First-principles data

Within transition-state theory on PBEsol with r2SCAN+rVV10's prefactor, an isolated Pd atom adsorbed at the B-type ledge of Ag(111) (triangular microfacet geometry) (remark: the same calculation in r2SCAN+rVV10 missed its lab check on barriers; only a scale, as the barrier is under 3 kT) is found to have a terrace hopping rate per path at 25 °C of 2e+11 s⁻¹, a terrace hopping rate per path at 100 °C of 3.1e+11 s⁻¹, a terrace hopping rate per path at 250 °C of 5.2e+11 s⁻¹ and a terrace hopping rate per path at 400 °C of 7e+11 s⁻¹.